Relaxed structures from a DFT study of interstitial C at the Si core of the basal 90° Shockley partial in SiC (P63mc)

They can include metastable forms and reference structures, such as a clean host or a free molecule. Learned potentials proposed many of the starting structures, and made any amorphous part.

The defect in the dipole's cell (C449Si448, charge -1, net moment 1 μB), relaxed in r2SCAN:
897
Lattice="19.5304 -20.1947 -1.4829 17.7455 20.1947 1.5496 0 0 12.3107" pbc="T T T"
C 7.014 -2.981 -0.082
Si 5.336 -2.254 -0.097
C 19.108 -17.97 -0.001
Si 20.904 -17.346 -0.014
C 20.987 -15.451 0.004
C 15.694 -15.425 0.016
Si 17.465 -14.803 0.014
Si 22.778 -14.826 0.003
C 17.502 -12.908 0.025
C 22.817 -12.921 0.023
Si 15.737 -12.278 0.03
Si 21.043 -12.286 0.025
Si 26.39 -12.313 0.042
C 10.429 -10.419 0.034
C 15.737 -10.397 0.041
C 21.053 -10.391 0.037
C 26.4 -10.396 0.044
Si 13.963 -9.782 0.042
Si 19.273 -9.76 0.041
Si 24.621 -9.745 0.041
C 8.649 -7.953 0.007
C 24.617 -7.829 0.047
C 29.977 -7.828 0.048
Si 10.421 -7.359 0.04
Si 26.402 -7.172 0.047
C 26.387 -5.254 0.048
C 31.822 -5.323 0.039
Si 6.936 -4.854 -0.03
Si 28.186 -4.569 0.034
C 33.758 -2.82 0.022
C 28.181 -2.602 0.015
Si 31.993 -2.149 0.021
C 13.942 -7.902 0.054
C 19.251 -7.864 0.053
Si 15.697 -7.26 0.058
Si 21.023 -7.23 0.051
C 10.413 -5.509 0.061
C 15.644 -5.376 0.075
C 20.968 -5.339 0.061
Si 12.139 -4.821 0.08
Si 17.392 -4.728 0.072
Si 22.738 -4.69 0.056
C 12.084 -2.935 0.124
C 17.275 -2.836 0.086
C 22.617 -2.799 0.061
Si 15.48 -2.22 0.105
Si 20.792 -2.186 0.07
Si 26.222 -2.06 0.052
C 15.25 -0.335 0.13
C 20.566 -0.304 0.075
C 25.846 -0.221 0.08
Si 18.764 0.322 0.088
Si 24.057 0.36 0.073
Si 10.321 -2.409 0.153
Si 13.425 0.277 0.184
C 9.897 -0.576 0.449
C 8.31 -0.56 1.102
Si 7.892 -2.393 1.442
C 2.937 -0.319 1.432
C 29.72 -0.217 1.367
Si 4.762 0.292 1.377
C 4.941 2.183 1.439
Si 6.779 2.768 1.441
Si 18.24 -17.336 1.541
C 23.659 -15.471 1.538
Si 20.11 -14.814 1.546
Si 7.768 -7.353 1.54
C 7.781 -5.497 1.523
C 4.441 -2.877 1.455
Si 2.718 -2.215 1.464
Si 29.226 -2.049 1.522
Si 36.691 0.332 1.545
Si 31.456 0.377 1.507
C 6.822 4.676 1.495
C 12.208 9.776 1.548
Si 10.431 10.439 1.54
Si 15.777 10.406 1.55
C 15.803 12.307 1.535
C 21.101 12.282 1.536
Si 17.586 12.93 1.532
Si 22.873 12.885 1.537
Si 12.246 12.973 1.532
C 17.649 14.822 1.517
C 22.91 14.762 1.515
Si 14.108 15.482 1.518
Si 19.438 15.451 1.509
C 19.562 17.348 1.483
Si 17.818 17.994 1.492
C 18.329 -15.443 1.55
Si 14.83 -14.784 1.557
C 14.857 -12.898 1.567
C 20.152 -12.914 1.561
C 25.49 -12.945 1.574
Si 13.09 -12.28 1.571
Si 18.383 -12.284 1.566
Si 23.714 -12.294 1.566
C 13.088 -10.41 1.579
C 18.389 -10.395 1.578
C 23.726 -10.389 1.577
Si 11.314 -9.811 1.574
Si 16.614 -9.767 1.582
Si 21.943 -9.754 1.578
Si 27.292 -9.745 1.586
C 11.303 -7.947 1.58
C 16.589 -7.876 1.594
C 21.928 -7.851 1.588
C 27.297 -7.819 1.586
Si 13.054 -7.301 1.593
Si 18.352 -7.243 1.594
Si 23.707 -7.207 1.587
Si 29.083 -7.17 1.584
C 13.019 -5.426 1.615
C 18.294 -5.356 1.607
C 23.664 -5.311 1.593
C 29.098 -5.242 1.574
Si 9.543 -4.92 1.601
Si 14.752 -4.754 1.618
Si 20.054 -4.713 1.603
Si 30.931 -4.663 1.575
Si 25.446 -4.643 1.588
C 14.65 -2.861 1.644
C 19.931 -2.822 1.61
C 25.345 -2.75 1.589
C 31.015 -2.768 1.56
Si 18.124 -2.202 1.623
Si 23.485 -2.153 1.597
Si 34.678 -2.186 1.56
C 17.911 -0.317 1.631
C 23.2 -0.279 1.605
C 34.894 -0.292 1.561
Si 21.41 0.337 1.61
C 10.509 2.084 1.644
C 15.933 2.201 1.63
C 21.243 2.23 1.604
C 31.6 2.273 1.555
C 26.432 2.387 1.591
Si 12.302 2.769 1.637
Si 17.697 2.836 1.613
Si 22.986 2.872 1.595
Si 33.366 2.88 1.556
Si 28.166 3.022 1.557
C 12.236 4.672 1.596
C 17.611 4.726 1.592
C 22.918 4.76 1.587
C 28.18 4.872 1.574
Si 8.627 5.288 1.558
Si 14.02 5.331 1.592
Si 19.377 5.364 1.586
Si 24.666 5.422 1.585
Si 29.949 5.447 1.571
C 8.637 7.219 1.551
C 13.992 7.238 1.571
C 19.337 7.257 1.572
C 24.643 7.297 1.578
C 29.955 7.319 1.579
Si 12.205 7.864 1.564
Si 17.558 7.878 1.569
Si 22.87 7.891 1.572
Si 28.179 7.915 1.582
C 17.551 9.77 1.554
C 22.857 9.765 1.56
Si 21.09 10.395 1.554
Si 26.398 10.377 1.569
C 9.559 -3.089 1.663
Si 12.867 -2.261 1.671
Si 16.102 0.308 1.657
Si 26.659 0.526 1.654
C 12.575 -0.378 1.752
Si 10.705 0.184 1.886
Si 7.494 0.206 2.751
Si 28.846 0.522 2.758
C 5.623 -0.361 2.885
Si 6.937 -4.855 3.047
C 7.014 -2.981 2.995
Si 5.336 -2.255 2.981
Si 2.077 0.32 2.982
C 7.686 2.105 2.97
C 2.245 2.212 3.001
Si 4.057 2.826 2.987
Si 5.931 5.333 3.035
Si 22.073 15.421 3.046
C 16.904 17.361 3.037
C 19.104 -17.971 3.074
Si 20.901 -17.347 3.062
C 20.985 -15.452 3.081
C 15.684 -15.428 3.096
Si 17.459 -14.806 3.092
Si 22.777 -14.827 3.081
C 17.499 -12.91 3.103
C 22.816 -12.921 3.101
Si 15.735 -12.281 3.107
Si 21.042 -12.287 3.102
Si 26.39 -12.313 3.12
C 10.43 -10.42 3.11
C 15.736 -10.399 3.118
C 21.053 -10.391 3.115
C 26.4 -10.396 3.122
Si 13.963 -9.783 3.119
Si 19.273 -9.76 3.118
Si 24.62 -9.746 3.118
C 8.649 -7.955 3.084
C 13.942 -7.902 3.13
C 19.251 -7.864 3.13
C 24.615 -7.832 3.125
C 29.975 -7.827 3.126
Si 10.421 -7.36 3.117
Si 15.697 -7.26 3.135
Si 21.023 -7.229 3.129
Si 26.399 -7.177 3.125
C 10.413 -5.51 3.139
C 20.968 -5.339 3.139
C 26.38 -5.262 3.126
C 31.817 -5.321 3.117
Si 17.392 -4.728 3.15
Si 22.739 -4.69 3.134
Si 28.175 -4.582 3.103
C 22.617 -2.799 3.139
C 33.738 -2.811 3.099
C 28.155 -2.626 3.069
Si 20.79 -2.185 3.148
Si 26.21 -2.077 3.124
Si 31.963 -2.149 3.1
C 32.215 -0.26 3.097
Si 34.022 0.346 3.095
Si 24.015 0.365 3.145
C 34.2 2.237 3.1
C 23.859 2.26 3.137
C 29.004 2.366 3.083
Si 9.545 2.692 3.136
Si 20.352 2.85 3.141
Si 30.758 2.93 3.094
Si 25.574 2.953 3.131
C 9.528 4.626 3.114
C 14.933 4.709 3.135
C 20.271 4.738 3.127
C 25.546 4.821 3.126
C 30.81 4.808 3.107
Si 11.32 5.297 3.126
Si 16.708 5.352 3.128
Si 22.029 5.379 3.122
Si 27.305 5.446 3.123
C 11.311 7.22 3.105
C 16.67 7.251 3.111
C 21.994 7.267 3.112
C 27.296 7.314 3.121
Si 9.531 7.867 3.09
Si 14.885 7.872 3.107
Si 20.219 7.882 3.108
Si 25.522 7.905 3.115
C 9.538 9.788 3.079
C 14.883 9.771 3.091
C 20.208 9.766 3.095
C 25.513 9.769 3.107
Si 13.106 10.416 3.086
Si 18.439 10.402 3.09
Si 23.74 10.382 3.097
C 13.13 12.326 3.073
C 18.459 12.298 3.074
C 23.741 12.257 3.08
Si 14.922 12.943 3.072
Si 20.236 12.917 3.071
C 14.981 14.838 3.06
C 20.292 14.806 3.052
Si 16.782 15.464 3.053
C 15.644 -5.376 3.153
Si 12.14 -4.821 3.158
C 12.084 -2.935 3.201
C 17.275 -2.836 3.164
Si 10.321 -2.409 3.23
Si 15.48 -2.22 3.183
C 15.25 -0.335 3.208
C 20.559 -0.304 3.15
C 25.789 -0.227 3.151
Si 18.761 0.322 3.164
C 13.242 2.17 3.188
C 18.598 2.215 3.153
Si 15.017 2.817 3.166
Si 13.425 0.278 3.262
C 9.897 -0.576 3.526
C 8.311 -0.56 4.179
C 29.52 -0.239 4.326
C 4.441 -2.877 4.532
Si 7.892 -2.393 4.52
Si 2.718 -2.215 4.541
C 2.938 -0.319 4.508
Si 4.763 0.292 4.454
C 4.941 2.183 4.516
Si 6.779 2.768 4.519
Si 18.24 -17.336 4.615
C 23.659 -15.471 4.615
C 18.328 -15.443 4.627
Si 14.828 -14.783 4.639
Si 20.11 -14.814 4.623
C 14.857 -12.897 4.646
C 20.152 -12.914 4.638
Si 13.089 -12.278 4.647
Si 18.383 -12.285 4.643
Si 23.713 -12.294 4.644
Si 7.768 -7.353 4.617
C 7.781 -5.497 4.6
C 30.995 -2.764 4.638
Si 34.668 -2.186 4.635
Si 29.172 -2.092 4.584
C 34.877 -0.293 4.627
Si 36.681 0.331 4.616
Si 31.329 0.397 4.618
C 31.556 2.28 4.649
Si 33.343 2.876 4.64
C 6.822 4.676 4.572
Si 8.628 5.288 4.636
C 8.637 7.219 4.629
C 13.992 7.238 4.649
C 19.338 7.257 4.649
Si 12.204 7.864 4.642
Si 17.559 7.878 4.647
Si 22.869 7.891 4.649
C 12.207 9.777 4.626
C 17.551 9.77 4.632
C 22.857 9.765 4.637
Si 10.43 10.439 4.618
Si 15.777 10.406 4.628
Si 21.09 10.395 4.631
Si 26.399 10.375 4.646
C 15.802 12.308 4.613
C 21.101 12.282 4.614
Si 17.586 12.931 4.61
Si 22.873 12.884 4.614
Si 12.244 12.974 4.61
C 17.648 14.823 4.595
C 22.911 14.762 4.593
Si 14.101 15.486 4.595
Si 19.438 15.451 4.587
C 19.56 17.348 4.561
Si 17.815 17.995 4.57
C 18.015 19.89 4.56
C 25.49 -12.945 4.652
C 13.088 -10.409 4.654
C 18.389 -10.395 4.655
C 23.726 -10.389 4.655
Si 11.313 -9.811 4.651
Si 16.614 -9.767 4.658
Si 21.943 -9.753 4.656
Si 27.292 -9.745 4.664
C 11.303 -7.947 4.657
C 16.589 -7.876 4.671
C 21.929 -7.85 4.666
C 27.297 -7.819 4.664
Si 13.054 -7.3 4.67
Si 18.352 -7.243 4.672
Si 23.708 -7.206 4.665
Si 29.08 -7.168 4.663
C 13.019 -5.426 4.692
C 18.294 -5.355 4.685
C 23.666 -5.308 4.672
C 29.091 -5.237 4.654
Si 9.543 -4.92 4.679
Si 14.752 -4.753 4.696
Si 20.054 -4.712 4.681
Si 30.924 -4.662 4.653
Si 25.449 -4.641 4.67
C 9.559 -3.089 4.741
C 14.651 -2.86 4.722
C 19.931 -2.82 4.689
C 25.35 -2.743 4.674
Si 12.868 -2.261 4.748
Si 18.124 -2.201 4.701
Si 23.48 -2.151 4.679
C 17.91 -0.316 4.71
C 23.181 -0.277 4.684
Si 16.102 0.308 4.735
Si 21.397 0.337 4.688
Si 26.538 0.48 4.692
C 10.509 2.084 4.721
C 15.933 2.201 4.708
C 21.237 2.23 4.68
C 26.42 2.354 4.676
Si 12.303 2.769 4.715
Si 17.697 2.836 4.691
Si 22.978 2.877 4.672
Si 28.168 2.945 4.664
C 12.236 4.672 4.673
C 17.612 4.726 4.67
C 22.916 4.762 4.662
C 28.181 4.822 4.658
Si 14.02 5.331 4.669
Si 19.378 5.364 4.664
Si 24.662 5.428 4.658
Si 29.943 5.43 4.653
C 24.641 7.3 4.652
C 29.952 7.307 4.658
Si 28.18 7.913 4.657
C 12.575 -0.378 4.829
Si 10.705 0.185 4.964
C 28.279 0.051 5.06
Si 7.494 0.206 5.828
C 5.624 -0.361 5.962
C 7.686 2.105 6.047
C 19.107 -17.971 6.148
Si 20.903 -17.346 6.138
Si 6.937 -4.854 6.124
C 7.014 -2.981 6.072
Si 5.337 -2.255 6.058
Si 2.077 0.32 6.056
C 2.244 2.212 6.077
Si 4.057 2.826 6.064
Si 5.931 5.333 6.113
Si 14.921 12.945 6.149
Si 20.236 12.917 6.149
C 14.979 14.841 6.136
C 20.293 14.806 6.129
Si 22.073 15.421 6.123
Si 16.78 15.465 6.13
C 16.898 17.363 6.113
C 20.986 -15.452 6.157
C 15.692 -15.426 6.174
Si 17.463 -14.803 6.17
Si 22.778 -14.827 6.158
C 17.501 -12.909 6.18
C 22.816 -12.921 6.178
Si 15.736 -12.278 6.185
Si 21.043 -12.286 6.179
Si 26.39 -12.313 6.198
C 10.428 -10.417 6.187
C 15.737 -10.397 6.195
C 21.053 -10.391 6.192
C 26.4 -10.396 6.2
Si 13.963 -9.782 6.196
Si 19.273 -9.76 6.196
Si 24.62 -9.745 6.196
C 8.648 -7.953 6.162
C 13.941 -7.902 6.208
C 19.251 -7.863 6.208
C 24.617 -7.829 6.203
C 29.974 -7.826 6.204
Si 10.421 -7.359 6.195
Si 15.697 -7.26 6.212
Si 21.023 -7.229 6.207
Si 26.401 -7.173 6.203
C 10.413 -5.51 6.216
C 15.644 -5.376 6.23
C 20.968 -5.338 6.216
C 26.386 -5.255 6.206
C 31.815 -5.321 6.193
Si 12.139 -4.821 6.235
Si 17.392 -4.728 6.227
Si 22.739 -4.689 6.213
Si 28.186 -4.573 6.201
C 17.275 -2.835 6.242
C 22.616 -2.797 6.22
C 33.733 -2.809 6.176
C 28.185 -2.603 6.19
Si 20.79 -2.184 6.227
Si 31.955 -2.15 6.176
Si 26.218 -2.056 6.214
C 20.557 -0.302 6.232
C 32.195 -0.261 6.155
C 25.762 -0.205 6.236
Si 18.76 0.322 6.244
Si 34.014 0.346 6.158
Si 23.997 0.372 6.227
C 18.598 2.215 6.231
C 34.199 2.237 6.172
C 23.846 2.266 6.213
Si 9.545 2.692 6.213
Si 15.017 2.817 6.244
Si 20.351 2.851 6.22
Si 30.752 2.934 6.21
Si 25.555 2.971 6.21
C 9.528 4.626 6.192
C 14.934 4.709 6.213
C 20.272 4.738 6.205
C 25.54 4.834 6.196
C 30.808 4.811 6.197
Si 11.32 5.297 6.204
Si 16.709 5.352 6.206
Si 22.03 5.38 6.201
Si 27.301 5.453 6.193
C 11.311 7.22 6.183
C 16.671 7.251 6.188
C 21.995 7.267 6.19
C 27.295 7.32 6.192
Si 9.531 7.867 6.168
Si 14.885 7.872 6.185
Si 20.22 7.882 6.186
Si 25.52 7.906 6.191
C 9.538 9.788 6.157
C 14.883 9.771 6.169
C 20.208 9.766 6.172
C 25.512 9.77 6.184
Si 13.106 10.416 6.163
Si 18.439 10.402 6.168
Si 23.739 10.383 6.175
C 13.129 12.326 6.15
C 18.46 12.298 6.151
C 23.741 12.257 6.158
C 12.084 -2.935 6.279
Si 10.321 -2.409 6.308
Si 15.481 -2.22 6.261
C 15.251 -0.334 6.286
Si 13.426 0.278 6.34
C 13.243 2.17 6.265
C 28.987 2.42 6.268
C 9.897 -0.576 6.604
Si 28.608 0.654 6.718
C 8.31 -0.56 7.257
Si 4.762 0.292 7.53
C 4.441 -2.877 7.609
Si 7.892 -2.393 7.598
Si 2.717 -2.215 7.617
C 2.937 -0.319 7.583
C 4.941 2.183 7.593
Si 6.779 2.768 7.596
C 6.822 4.676 7.65
C 19.559 17.348 7.636
Si 17.815 17.995 7.645
C 18.014 19.89 7.629
Si 18.253 -17.333 7.693
C 23.66 -15.471 7.692
C 18.335 -15.44 7.704
Si 14.835 -14.777 7.716
Si 20.114 -14.812 7.701
C 14.86 -12.892 7.723
C 20.154 -12.912 7.716
C 25.49 -12.945 7.73
Si 13.092 -12.272 7.726
Si 18.385 -12.283 7.72
Si 23.714 -12.293 7.721
C 13.089 -10.404 7.733
C 18.39 -10.394 7.732
C 23.727 -10.388 7.732
Si 11.313 -9.809 7.729
Si 16.614 -9.765 7.736
Si 21.943 -9.753 7.733
Si 27.292 -9.744 7.741
C 11.302 -7.946 7.734
C 16.589 -7.875 7.749
C 21.929 -7.85 7.743
C 27.298 -7.818 7.742
Si 7.767 -7.352 7.695
Si 13.054 -7.3 7.748
Si 18.353 -7.243 7.749
Si 23.709 -7.205 7.743
Si 29.082 -7.168 7.743
C 7.781 -5.496 7.678
C 23.667 -5.308 7.749
C 29.098 -5.239 7.739
Si 30.931 -4.663 7.734
Si 25.449 -4.638 7.747
C 31.014 -2.768 7.726
C 25.349 -2.743 7.75
Si 34.673 -2.186 7.71
Si 29.223 -2.055 7.739
C 34.886 -0.292 7.69
Si 36.687 0.332 7.685
Si 31.435 0.38 7.737
C 31.595 2.27 7.732
Si 33.363 2.878 7.72
C 17.612 4.726 7.748
C 22.917 4.763 7.743
Si 8.627 5.288 7.713
Si 14.02 5.331 7.747
Si 19.378 5.364 7.742
Si 24.664 5.429 7.742
Si 29.945 5.453 7.737
C 8.637 7.22 7.706
C 13.992 7.239 7.726
C 19.338 7.257 7.727
C 24.642 7.302 7.732
C 29.955 7.323 7.737
Si 12.204 7.864 7.72
Si 17.559 7.878 7.725
Si 22.869 7.892 7.727
Si 28.178 7.917 7.735
C 12.207 9.777 7.703
C 17.551 9.77 7.709
C 22.856 9.766 7.715
Si 10.43 10.44 7.695
Si 15.777 10.407 7.705
Si 21.089 10.395 7.708
Si 26.397 10.377 7.723
C 15.802 12.308 7.689
C 21.101 12.282 7.691
Si 17.586 12.931 7.687
Si 22.873 12.885 7.692
Si 12.243 12.974 7.687
C 17.648 14.823 7.67
C 22.911 14.762 7.67
Si 14.099 15.487 7.673
Si 19.438 15.451 7.664
C 13.019 -5.426 7.77
C 18.295 -5.355 7.762
Si 9.544 -4.92 7.756
Si 14.752 -4.753 7.774
Si 20.054 -4.712 7.759
C 9.559 -3.089 7.819
C 14.65 -2.86 7.799
C 19.931 -2.82 7.767
Si 12.868 -2.261 7.826
Si 18.124 -2.201 7.78
Si 23.484 -2.148 7.759
C 17.912 -0.316 7.789
C 23.186 -0.275 7.768
C 29.692 -0.224 7.844
Si 16.102 0.308 7.814
Si 21.401 0.338 7.771
Si 26.551 0.587 7.773
C 10.509 2.084 7.799
C 15.933 2.201 7.786
C 21.238 2.231 7.761
C 26.385 2.448 7.768
Si 12.303 2.769 7.793
Si 17.697 2.836 7.77
Si 22.98 2.877 7.757
Si 28.135 3.064 7.785
C 12.236 4.672 7.751
C 28.168 4.901 7.752
C 12.575 -0.378 7.907
Si 10.705 0.185 8.042
Si 7.493 0.206 8.906
C 5.622 -0.36 9.04
Si 5.336 -2.255 9.136
Si 2.078 0.32 9.132
C 7.686 2.105 9.125
Si 4.058 2.826 9.141
C 19.116 -17.97 9.228
Si 20.908 -17.345 9.217
C 20.989 -15.45 9.236
Si 17.468 -14.801 9.247
Si 22.779 -14.826 9.236
C 8.648 -7.952 9.24
Si 6.936 -4.854 9.202
C 7.014 -2.98 9.15
C 32.299 -0.268 9.247
Si 34.068 0.345 9.243
C 2.246 2.213 9.154
Si 5.932 5.334 9.19
Si 9.531 7.867 9.246
C 9.538 9.788 9.234
C 14.883 9.771 9.246
C 20.207 9.767 9.25
Si 13.106 10.416 9.24
Si 18.439 10.402 9.245
C 13.129 12.326 9.227
C 18.459 12.298 9.228
C 23.739 12.259 9.236
Si 14.922 12.944 9.225
Si 20.236 12.917 9.226
C 14.98 14.839 9.211
C 20.292 14.806 9.206
Si 22.073 15.421 9.201
Si 16.782 15.465 9.207
C 16.902 17.362 9.188
C 15.698 -15.421 9.25
C 17.503 -12.907 9.258
C 22.817 -12.92 9.256
Si 15.739 -12.276 9.262
Si 21.044 -12.285 9.257
Si 26.39 -12.312 9.275
C 10.429 -10.412 9.267
C 15.737 -10.396 9.273
C 21.054 -10.39 9.27
C 26.4 -10.396 9.278
Si 13.963 -9.78 9.274
Si 19.273 -9.76 9.274
Si 24.621 -9.744 9.274
C 13.941 -7.901 9.286
C 19.251 -7.863 9.285
C 24.618 -7.829 9.28
C 29.977 -7.827 9.282
Si 10.421 -7.359 9.273
Si 15.697 -7.26 9.29
Si 21.024 -7.229 9.284
Si 26.402 -7.171 9.281
C 10.413 -5.509 9.294
C 15.644 -5.376 9.308
C 20.968 -5.338 9.294
C 26.387 -5.253 9.283
C 31.822 -5.323 9.272
Si 12.14 -4.821 9.313
Si 17.392 -4.728 9.305
Si 22.739 -4.688 9.291
Si 28.186 -4.567 9.277
C 17.275 -2.836 9.319
C 22.618 -2.797 9.298
C 33.755 -2.819 9.256
C 28.181 -2.598 9.271
Si 15.48 -2.22 9.339
Si 20.792 -2.185 9.306
Si 26.221 -2.056 9.284
Si 31.989 -2.15 9.259
C 20.564 -0.303 9.314
C 25.815 -0.213 9.308
Si 18.763 0.322 9.324
Si 24.033 0.367 9.306
C 13.242 2.17 9.343
C 18.599 2.215 9.31
C 34.222 2.239 9.251
C 23.851 2.263 9.298
C 29.012 2.409 9.283
Si 9.544 2.692 9.291
Si 15.017 2.817 9.322
Si 20.352 2.85 9.3
Si 30.768 2.942 9.268
Si 25.551 2.982 9.31
C 9.528 4.626 9.27
C 14.934 4.709 9.291
C 20.272 4.738 9.284
C 25.536 4.848 9.292
C 30.816 4.821 9.27
Si 11.32 5.297 9.281
Si 16.709 5.352 9.284
Si 22.03 5.38 9.281
Si 27.29 5.484 9.287
C 11.311 7.22 9.26
C 16.671 7.251 9.266
C 21.995 7.268 9.268
C 27.29 7.342 9.278
Si 14.885 7.872 9.263
Si 20.22 7.882 9.264
Si 25.515 7.915 9.273
C 25.509 9.776 9.263
Si 23.737 10.386 9.253
C 12.084 -2.935 9.356
Si 10.321 -2.409 9.386
C 15.25 -0.335 9.364
Si 13.425 0.278 9.418
Si 28.837 0.53 9.387
C 9.897 -0.576 9.682
C 8.31 -0.56 10.335
Si 4.761 0.292 10.609
C 4.441 -2.876 10.687
Si 7.892 -2.393 10.676
Si 2.717 -2.214 10.696
C 2.935 -0.318 10.663
C 4.94 2.184 10.671
Si 6.779 2.768 10.674
C 6.821 4.676 10.728
C 17.649 14.822 10.748
C 22.91 14.763 10.748
Si 19.438 15.451 10.741
C 19.561 17.348 10.714
Si 17.817 17.994 10.722
C 18.017 19.891 10.703
Si 18.254 -17.332 10.772
C 23.66 -15.471 10.771
C 18.335 -15.44 10.782
Si 14.838 -14.775 10.791
Si 20.114 -14.811 10.779
C 14.861 -12.891 10.8
C 20.154 -12.912 10.794
C 25.49 -12.945 10.808
Si 13.093 -12.273 10.803
Si 18.385 -12.283 10.799
Si 23.714 -12.293 10.799
C 13.089 -10.405 10.811
C 18.39 -10.394 10.811
C 23.727 -10.388 10.81
Si 11.314 -9.809 10.808
Si 16.614 -9.766 10.814
Si 21.943 -9.753 10.811
Si 27.293 -9.744 10.819
C 11.303 -7.946 10.813
C 16.588 -7.876 10.827
C 21.929 -7.85 10.821
C 27.299 -7.818 10.819
Si 7.768 -7.352 10.773
Si 13.054 -7.3 10.827
Si 18.352 -7.243 10.827
Si 23.709 -7.205 10.821
Si 29.084 -7.168 10.819
C 7.781 -5.496 10.756
C 13.019 -5.426 10.848
C 18.294 -5.356 10.84
C 23.667 -5.308 10.827
C 29.101 -5.238 10.812
Si 9.543 -4.92 10.834
Si 20.054 -4.713 10.836
Si 30.935 -4.661 10.81
Si 25.449 -4.636 10.822
C 19.93 -2.822 10.844
C 31.025 -2.767 10.799
C 25.353 -2.741 10.824
Si 23.492 -2.15 10.835
Si 34.686 -2.188 10.79
Si 29.238 -2.033 10.798
C 23.211 -0.277 10.846
C 34.918 -0.295 10.778
C 29.757 -0.203 10.79
Si 21.417 0.338 10.848
Si 36.703 0.332 10.769
Si 31.483 0.381 10.789
Si 26.729 0.526 10.839
C 21.24 2.23 10.84
C 31.609 2.278 10.797
C 26.436 2.392 10.826
Si 17.697 2.836 10.847
Si 22.982 2.873 10.836
Si 33.373 2.883 10.792
Si 28.165 3.034 10.817
C 12.236 4.672 10.829
C 17.612 4.726 10.826
C 22.916 4.761 10.823
C 28.178 4.886 10.813
Si 8.627 5.288 10.791
Si 14.02 5.331 10.825
Si 19.378 5.364 10.82
Si 24.659 5.435 10.826
Si 29.949 5.454 10.809
C 8.637 7.22 10.784
C 13.992 7.238 10.804
C 19.338 7.258 10.805
C 24.639 7.306 10.814
C 29.955 7.325 10.813
Si 12.205 7.864 10.797
Si 17.559 7.878 10.802
Si 22.867 7.894 10.807
Si 28.179 7.924 10.816
C 12.208 9.776 10.781
C 17.551 9.77 10.787
C 22.855 9.768 10.793
Si 10.431 10.439 10.773
Si 15.777 10.406 10.782
Si 21.089 10.396 10.787
Si 26.397 10.379 10.802
C 15.802 12.307 10.767
C 21.1 12.283 10.769
Si 17.586 12.93 10.764
Si 22.872 12.886 10.77
Si 12.246 12.973 10.765
Si 14.107 15.482 10.751
Si 14.752 -4.753 10.851
C 9.559 -3.089 10.896
C 14.65 -2.86 10.877
Si 12.867 -2.261 10.904
Si 18.124 -2.202 10.857
C 17.912 -0.317 10.866
Si 16.102 0.308 10.891
C 10.509 2.084 10.877
C 15.933 2.201 10.864
Si 12.302 2.769 10.87
C 12.575 -0.378 10.985
Si 10.704 0.185 11.119
Si 7.493 0.206 11.983
C 5.622 -0.36 12.118
Si 2.079 0.321 12.215
Si 28.853 0.544 12.211
C 7.686 2.105 12.203
C 2.246 2.213 12.234
Si 4.058 2.826 12.22
C 32.321 -0.27 12.315
Si 34.08 0.345 12.32
C 34.224 2.24 12.328
C 29.027 2.416 12.334
Si 30.776 2.945 12.333
C 9.528 4.626 12.347
C 30.822 4.824 12.342
Si 5.932 5.334 12.268
C 11.311 7.22 12.338
C 16.671 7.251 12.344
C 21.993 7.267 12.346
Si 9.531 7.867 12.323
Si 14.885 7.872 12.34
Si 20.219 7.882 12.342
C 9.538 9.788 12.312
C 14.883 9.77 12.324
C 20.207 9.767 12.328
C 25.511 9.774 12.341
Si 13.106 10.415 12.318
Si 18.439 10.402 12.323
Si 23.738 10.385 12.331
C 13.13 12.325 12.306
C 18.459 12.298 12.307
C 23.74 12.259 12.313
Si 14.923 12.942 12.304
Si 20.235 12.917 12.304
C 14.984 14.835 12.291
C 20.292 14.806 12.285
Si 22.072 15.421 12.279
Si 16.785 15.463 12.285
C 16.91 17.358 12.268
C 13.242 2.17 12.421
C 18.599 2.215 12.387
C 23.863 2.256 12.371
Si 9.544 2.692 12.369
Si 15.017 2.817 12.399
Si 20.352 2.85 12.377
Si 25.575 2.953 12.362
C 14.933 4.709 12.368
C 20.271 4.738 12.361
C 25.544 4.827 12.358
Si 11.32 5.297 12.359
Si 16.708 5.352 12.361
Si 22.029 5.38 12.358
Si 27.298 5.468 12.352
C 27.292 7.331 12.353
Si 25.518 7.912 12.35
C 18.017 19.891 13.792
